Calculated properties

Bi2LaO4Br (space group P4/mmm), -0.8% uniaxial strain along [100] by r²SCAN+D3(BJ)-ATM -> computed bandgap 1.57 eV
InScSe3 (space group P2_1/m) by DD-RSH-CAM -> computed bandgap 2.35 eV